PBEsol gives orthorhombic Ga2SeS(100) surface [Pmn21] (5.6 Å thick) a theoretical band gap of 0.33 eV.
PBEsol gives a two-dimensional crystal of Pt4Se7Te (remark: doubtful) an electron affinity of 4.85 eV.
PBE+D3(BJ) predicts that ZrTiSe3Te [Pm] has a lattice constant a of 6.148 Å, a lattice constant b of 3.624 Å, a lattice constant c of 6.348 Å, a density of 5.913 g/cm³, a mean distance to the nearest neighbour of 2.617 Å and a β of the conventional cell of 90.12 °.
LDA gives Sn3Sb2As [Immm] a density of states within about 0.4 eV of the Fermi level of 0.431 states/eV per atom, a highest zone-centre vibration of the computed cell of 134.1 cm⁻¹ and an energy of mixing from SnAs and SnSb in the Fm-3m structure of 16.80 meV/atom.